Calculations on a free-standing (101) film of 6 cation layers cut from tetragonal (P42/nmc) ZrO2 (indexed on a 3.6 × 3.6 × 5.2 Å cell, with 2 H2O taken up on each face, doped with 1 La for Zr and 1 interstitial H per 45 Å² cell, dopants in the second cation layer) with r²SCAN+rVV10 (remark: not checked against measurements) yield a solution energy E_sol referenced to h-La2O3, H2O and m-ZrO2 of -0.322 eV per La.
Calculations on a vacuum-separated HfO2 (101) slab containing 6 cation planes and constructed from the tetragonal structure (space group P42/nmc) (indexed to 3.6 Å × 3.6 Å × 5.2 Å, 2 H2O adsorbed on either face, 2 La for Hf with 1 O vacancy per 45 Å² of cell area, dopants mid-slab) with LDA on r²SCAN+rVV10 geometries (remark: not checked against measurements; the doped film is only metastable) yield a reaction energy for La doping that consumes hexagonal La2O3 and yields monoclinic HfO2 of -0.168 eV per La.
Calculations on a substrate-free alpha-Al2O3 film (R-3c corundum) with (0001) orientation and 7 layers of cations (hkl referred to a 4.8×4.8×13.0 Å cell, p(2×2) surface cell, clean surfaces, 1 La substituting Al per 78 Å², dopants at the film centre) with r²SCAN+rVV10 (remark: not checked against measurements) yield a solution energy (taking up hexagonal La2O3 and giving off corundum) of 4.583 eV per La and a doping-induced change in vacuum-level offset (absolute value) of 0.65 eV.
Calculations on a free-standing (10-10) film of 6 cation layers cut from wurtzite (P63mc) AlN (3×2 cell, bare, doped with 1 La for Al per 92 Å² cell, dopants in the second cation layer) with LDA on r²SCAN+rVV10 geometries (remark: not checked against measurements) yield a solution energy (taking up rock-salt LaN and giving off wurtzite AlN) of 1.978 eV per La and a ΔE_vac(doped) − ΔE_vac(undoped) with ΔE_vac taken as dopant-side face minus far face of -0.63 eV.